crystal & symmetry & functional & electronic contribution to the dielectric constant from r2SCAN & observed \\
\hline
tetragonal barium titanate & - & r2SCAN & 5.34 & electronic permittivity 5.8 (square of refractive index) \\
YScSe3 & Pnma & r2SCAN & 8.46 & - \\
Na3TeF & Pm-3m & r2SCAN & 3.70 & - \\
silver sulfide & Cmcm & r2SCAN & 9.06 & - \\